a shorted capacitor of polar (Pca21) Hf0.5Zr0.5O2 (001) between Ti-ended TiN(111) electrodes, 8 cation planes thick, ordered alloy, rock-salt TiN strained to fit the film, abrupt single-domain model, polarization counted from cubic fluorite, with Zr in place of all the outermost cations at its top interface, at the bottom electrode; r²SCAN+rVV10 (remark: this method missed its lab check; electrons in the film probably pin an interface's barrier; includes any change in the interface's bonding); ΔφBn on switching P from pointing toward the electrode to pointing away from it: 0.46 eV
(001)-oriented polar orthorhombic ZrO2 (space group Pca2_1) between short-circuited nitrogen-terminated MoN(0001) electrodes, 8 cation planes thick, NiAs-type MoN strained to fit the film, abrupt single-domain model, polarization counted from cubic fluorite; PBEsol with a finer k-mesh on r²SCAN+rVV10 geometries (remark: the same calculation in r2SCAN+rVV10 missed its lab check; the electrode is strained by up to 7.6%; an electrode reconstructed; includes any change in the interface's bonding); ΔφBn on switching P from pointing toward the electrode to pointing away from it: -1.64 eV
wurtzite Al0.67Sc0.33N(0001) film sandwiched between Ti-terminated TiN(111) electrodes under short-circuit conditions, 8 cation planes thick, ordered alloy with zigzag chains of the rarer cation, rock-salt TiN strained to fit the film, abrupt single-domain model, with Hf in place of all the outermost cations at its top interface, at the bottom electrode; r²SCAN+rVV10 (remark: this method missed its lab check; the electrode is strained by up to 5.6%; includes any change in the interface's bonding); ΔφBn on switching P from pointing toward the electrode to pointing away from it: -1.32 eV; screening length λ_eff: -0.052 Å
a shorted capacitor of polar (Pca21) Hf0.5Zr0.5O2 (001) between Si-ended CoSi2(001) electrodes, 8 cation planes thick, ordered alloy, fluorite-type CoSi2 strained to fit the film, abrupt single-domain model, polarization counted from cubic fluorite, with 1 O added for each outermost cation at its top interface, at the bottom electrode; LDA on r²SCAN+rVV10 geometries (remark: the same calculation in r2SCAN+rVV10 missed its lab check; the electrode is strained by up to 5.1%; an electrode reconstructed; includes any change in the interface's bonding); ΔφBn on switching P from pointing toward the electrode to pointing away from it: -0.04 eV
zero-bias MIM junction of FE HfO2(111) (Pca2_1) with Ru(0001) on both sides, 6 cation planes thick, hcp Ru strained to fit the film, abrupt single-domain model, polarization counted from cubic fluorite, with 1/2 H added for each outermost cation at its top interface, at the bottom electrode; LDA on r²SCAN+rVV10 geometries (remark: the same calculation in r2SCAN+rVV10 missed its lab check; includes any change in the interface's bonding); ΔφBn on switching P from pointing toward the electrode to pointing away from it: -0.21 eV
ferroelectric t-PbTiO3(001) (P4mm) between (001)-oriented iridium plates with no voltage across them, 16 cation planes thick, ending in TiO2 below and PbO above, fcc Ir strained to fit the film, abrupt single-domain model, at the top electrode; r²SCAN+rVV10 (remark: this method missed its lab check; carriers spilled into the film in r2SCAN+rVV10, so barriers and fields reflect a pinned band edge, not the interface; includes any change in the interface's bonding); ΔφBn on switching P from pointing toward the electrode to pointing away from it: -0.28 eV; screening length λ_eff: -0.015 Å
zero-bias MIM junction of FE Hf0.5Zr0.5O2(111) (Pca2_1) with Ru(0001) on both sides, 6 cation planes thick, ordered alloy, hcp Ru strained to fit the film, abrupt single-domain model, polarization counted from cubic fluorite, with Mg in place of all the outermost cations and 1 O removed for each outermost cation at its top interface, at the bottom electrode; RPBE on r²SCAN+rVV10 geometries (remark: the same calculation in r2SCAN+rVV10 missed its lab check; includes any change in the interface's bonding); ΔφBn on switching P from pointing toward the electrode to pointing away from it: -0.22 eV
(0001)-oriented wurtzite Al0.86Sc0.14N between shorted (111)-oriented tantalum electrodes, 8 cation planes thick, ordered alloy with zigzag chains of the rarer cation, bcc Ta strained to fit the film, abrupt single-domain model; PBEsol with a finer k-mesh on r²SCAN+rVV10 geometries (remark: the same calculation in r2SCAN+rVV10 missed its lab check; an electrode reconstructed; includes any change in the interface's bonding); ΔφBn on switching P from pointing toward the electrode to pointing away from it: 0.09 eV
zero-bias MIM junction of FE Hf0.5Zr0.5O2(001) (Pca2_1) with Mo(110) on both sides, 8 cation planes thick, ordered alloy, bcc Mo strained to fit the film, abrupt single-domain model, polarization counted from cubic fluorite, with V in place of all the outermost cations and 1/2 O added for each outermost cation at its top interface, at the top electrode; PBEsol with a finer k-mesh on r²SCAN+rVV10 geometries (remark: the same calculation in r2SCAN+rVV10 missed its lab check; sensitive to spin; includes any change in the interface's bonding); ΔφBn on switching P from pointing toward the electrode to pointing away from it: -0.10 eV
short-circuited Ru/wz-Zn0.67Mg0.33O/Ru heterostructure with all layers (0001)-oriented, 8 cation planes thick, ordered alloy with zigzag chains of the rarer cation, hcp Ru strained to fit the film, abrupt single-domain model; LDA on r²SCAN+rVV10 geometries (remark: the same calculation in r2SCAN+rVV10 missed its lab check; a band edge is near the Fermi level in r2SCAN+rVV10, so carriers may spill into the film; includes any change in the interface's bonding); ΔφBn on switching P from pointing toward the electrode to pointing away from it: -0.95 eV
FE Hf0.5Zr0.5O2(111) (Pca2_1) between (111)-oriented iridium plates with no voltage across them, 6 cation planes thick, ordered alloy, fcc Ir strained to fit the film, abrupt single-domain model, polarization counted from cubic fluorite, with 1/2 O removed and 1/2 F added for each outermost cation at its top interface, at the top electrode; LDA on r²SCAN+rVV10 geometries (remark: the same calculation in r2SCAN+rVV10 missed its lab check; includes any change in the interface's bonding); ΔφBn on switching P from pointing toward the electrode to pointing away from it: -0.21 eV
FE ZrO2(111) (Pca2_1) between (111)-oriented vanadium plates with no voltage across them, 6 cation planes thick, bcc V strained to fit the film, abrupt single-domain model, polarization counted from cubic fluorite; RPBE on r²SCAN+rVV10 geometries (remark: the same calculation in r2SCAN+rVV10 missed its lab check; an electrode reconstructed; includes any change in the interface's bonding); ΔφBn on switching P from pointing toward the electrode to pointing away from it: -0.14 eV